Computed values

- ScGdRb₂O₄ [Pnnm, no. 58]: r²SCAN+rVV10 bulk elastic modulus 95 GPa